Calculations on monoclinic BiRbSiS4 (P21/c, No. 14) with DD-r2SCANH with spin-orbit coupling yield a minimum direct energy gap less the fundamental gap with the dielectric-dependent hybrid DD-r²SCANH of 0.15 eV.
With DD-r2SCANH with spin-orbit coupling, we obtain for AcSiSe3 (P21/c) a minimum direct energy gap less the fundamental gap with the dielectric-dependent hybrid DD-r²SCANH of 0.20 eV.
With DD-r2SCANH with spin-orbit coupling, we obtain for Mg3In2S6 (R3) a minimum direct energy gap less the fundamental gap with the dielectric-dependent hybrid DD-r²SCANH of 0.00 eV.
Calculations on orthorhombic RbGe3As3 (Pnma, No. 62) with DD-r2SCANH with spin-orbit coupling yield a minimum direct energy gap less the fundamental gap with the dielectric-dependent hybrid DD-r²SCANH of 0.04 eV.
With DD-r2SCANH with spin-orbit coupling, we obtain for monoclinic TaZrNa3Si3O12 (Cc, No. 9) a minimum direct energy gap less the fundamental gap with the dielectric-dependent hybrid DD-r²SCANH of 0.00 eV.
Calculations on orthorhombic Ag2GeSe2S (Cmc21, No. 36) with DD-r2SCANH with spin-orbit coupling yield a minimum direct energy gap less the fundamental gap with the dielectric-dependent hybrid DD-r²SCANH of 0.26 eV.
With DD-r2SCANH with spin-orbit coupling, we obtain for double perovskite PtZnLa2O6 a minimum direct energy gap less the fundamental gap with the dielectric-dependent hybrid DD-r²SCANH of 0.00 eV.
Calculations on BaWN3 (P21/c) with DD-r2SCANH with spin-orbit coupling yield a minimum direct energy gap less the fundamental gap with the dielectric-dependent hybrid DD-r²SCANH of 0.07 eV.
With DD-r2SCANH with spin-orbit coupling, we obtain for rhombohedral HgMgSeS (R3m, No. 160) a minimum direct energy gap less the fundamental gap with the dielectric-dependent hybrid DD-r²SCANH of 0.00 eV.
Calculations on AgCuCdSiS4 (I-4) with DD-r2SCANH with spin-orbit coupling yield a minimum direct energy gap less the fundamental gap with the dielectric-dependent hybrid DD-r²SCANH of 0.00 eV.
Calculations on monoclinic Ag3ScP2O8 (C2/m, No. 12) with DD-r2SCANH with spin-orbit coupling yield a minimum direct energy gap less the fundamental gap with the dielectric-dependent hybrid DD-r²SCANH of 0.17 eV.
Calculations on PbCuAsO4 (P-1) with DD-r2SCANH with spin-orbit coupling yield a minimum direct energy gap less the fundamental gap with the dielectric-dependent hybrid DD-r²SCANH of 0.12 eV.